First-principles data

Crystal & Case & Functional & Remark & Result \\
\hline
the fcc Ir(111) / 4 atomic planes of rock-salt TaC(001) / fcc Ir(111) junction & listed from the bottom up, matched at 15:10:15 surface cells, strained by up to 2.4%, each crystal's close-packed rows turned from the last one's by 4° then 4°, the two leads aligned & r²SCAN & an idealized interface & interplanar separation across the lower Ir/TaC interface 1.94 Å; smallest iridium-carbon distance between the lower Ir and the TaC 2.01 Å; smallest iridium-tantalum distance between the lower Ir and the TaC 2.71 Å \\
L10 TiAl(101) / 7 atomic planes of Ta-terminated rock-salt TaN(111) / L10 TiAl(101) junction & layers named in order from the bottom, domain matching 8:13:8 in surface cells, strain within 1.2%, close-packed rows offset in azimuth by 14° then 14° relative to the preceding layer, two leads crystallographically aligned & r²SCAN & an idealized interface; a lower electronic state may exist & interlayer distance between TaN and the upper TiAl 2.38 Å; shortest N-Al contact at the top TiAl-on-TaN interface 3.63 Å; shortest N-Ti contact at the top TiAl-on-TaN interface 3.62 Å; shortest Ta-Al contact at the top TiAl-on-TaN interface 2.62 Å; shortest Ta-Ti contact at the top TiAl-on-TaN interface 2.65 Å \\
the fcc Ir(111) / 4 atomic planes of bcc Nb(110) / fcc Ir(111) junction & listed from the bottom up, matched at 6:5:6 surface cells, strained by up to 0.8%, each crystal's close-packed rows turned from the last one's by 19° then 19°, the two leads aligned & r²SCAN & an idealized interface & interlayer distance between Nb and the upper Ir 2.31 Å; minimum Nb–Ir distance between the Nb and the top Ir 2.51 Å \\
hcp Ru(0001) / 7 atomic planes of bcc Ta(110) / hcp Ru(0001) junction & films in order from the bottom, supercell of 11/9/11 surface cells, strained ≤ 0.1% to match, close-packed rows of each film at 5° then 5° to those of the film below & r²SCAN & an idealized interface & interlayer distance between Ta and the upper Ru 2.28 Å; minimum Ta–Ru distance between the Ta and the top Ru 2.57 Å \\